Task: estimate the r2SCAN with HSE06 band edges result for interstitial P in cubic magnesium phosphide (optimal growth conditions for forming the defect) (remark: further charges may be stable).
Answer: formation energy with Fermi level at valence band top (charge +3) -0.49 eV, formation energy with Fermi level at valence band top (charge +2) 0.39 eV, formation energy with Fermi level at valence band top (charge +1) 1.10 eV, formation energy with Fermi level at valence band top (charge 0) 1.71 eV and formation energy with Fermi level at valence band top (charge -1) 3.25 eV

Task: estimate the HSE06 hybrid DFT result for the (10-11) surface of cesium manganese iodide (CsMnI3) (P6_3/mmc) (terminated by a half layer of I, with CsI beneath, from the bulk band edges).
Answer: ionization potential 6.36 eV

Q: What does r2SCAN meta-GGA give for the (110) surface of Dy2Pd2In (P4/mbm) (ending in half a plane of In over Dy)?
A: The tensile surface stress averaged over directions is 1.1 N/m.

Q: What does r2SCAN meta-GGA give for the (110) surface of CuCr2O4 (I41/amd) (ending in Cu over 2 O)?
A: The work function is 4.59 eV.